formula  system  theory  remark  mean length of the O-Si bonds to the surface [Å]  mean Bader charge of a molecule's largest adsorbed fragment [e]  change in the cell's dipole moment from the uninhibited surface (positive if its positive end points outward) [e Å]
a-SiO₂ slab with 4.1 surface OH per nm²  full inhibitor layer of HCOOH (bound by HCOOH + OH* → CHO2* + H2O), inhibitor coverage 4.1 nm⁻² (molecules), 1.45 nm² cell  r2SCAN+rVV10  one patch of a glass that a learned potential made; the full layer is unfavourable at 200 °C and 100 Pa; the slab has a lower form  1.65  -0.84  -0.38